First-principles data

PET-MAD-S 1.6 (machine-learned potential) predicts that quartz (silicon(IV) oxide) [P3₁21, #152] (+1.2% uniaxial strain along [0001]) has a strain energy of 0.578 meV atom⁻¹ and a uniaxial stress (+ tensile, − compressive) of 1.202 GPa.

RPBE predicts that SnSi3 [P3m1] (-2.4% biaxial strain in the (0001) plane) has a strain energy of 14.28 meV atom⁻¹ and a half-trace of the in-plane stress tensor (compression negative) of -4.062 GPa.

DFT (LDA) gives rock-salt calcium monosulfide [Fm3̄m, #225] (+0.8% biaxial strain in the (001) plane) a strain energy of 1.458 meV atom⁻¹ and a half-trace of the in-plane stress tensor (compression negative) of 1.321 GPa.

PET-MAD-S 1.6 (machine-learned potential) gives Al (aluminium) (-0.5% uniaxial strain along [110]) a strain energy of 0.081 meV atom⁻¹ and a uniaxial stress (+ tensile, − compressive) of -0.357 GPa.

MACE-MPA-0 (machine-learned potential) predicts that cubic Li₃Sb (trilithium antimonide) [Fm3̄m, #225] (+1.6% uniaxial strain along [110], other dimensions held) has a strain energy of 1.185 meV atom⁻¹ and a uniaxial stress (+ tensile, − compressive) of 1.325 GPa.

DFT-PBE gives wurtzite GaN [P63mc] (-2% uniaxial strain along [0001]) a strain energy of 5.205 meV atom⁻¹ and a uniaxial stress (+ tensile, − compressive) of -6.931 GPa.

DFT-PBEsol gives tetragonal ZnSr₂N₂ [I4/mmm, #139] (+2.25% biaxial strain in the (001) plane) a strain energy of 7.784 meV atom⁻¹ and a half-trace of the in-plane stress tensor (compression negative) of 2.906 GPa.

SevenNet-l3i5 (machine-learned potential) predicts that hexagonal close-packed titanium (-1.6% biaxial strain in the (0001) plane) has a strain energy of 2.292 meV atom⁻¹ and a half-trace of the in-plane stress tensor (compression negative) of -1.299 GPa.

MS2 predicts that hexagonal ordered Si₀.₅Ge₀.₅ [P6̄m2, #187] (+2.4% biaxial strain in the (0001) plane) has a strain energy of 16.20 meV atom⁻¹ and a half-trace of the in-plane stress tensor (compression negative) of 4.850 GPa.

RPBE gives Cu [Fm-3m] (+1.6% biaxial strain in the (001) plane) (remark: doubtful) a strain energy of 1.417 meV atom⁻¹.

revPBE+D3(BJ) predicts that InN (indium mononitride) (+4.5% biaxial strain in the (0001) plane, other dimensions held) has a strain energy of 52.92 meV atom⁻¹ and a half-trace of the in-plane stress tensor (compression negative) of 11.00 GPa.

optB86b-vdW gives rutile GeO2 [P42/mnm] (+4.5% biaxial strain in the (100) plane, other dimensions held) a strain energy of 59.22 meV atom⁻¹ and a half-trace of the in-plane stress tensor (compression negative) of 20.48 GPa.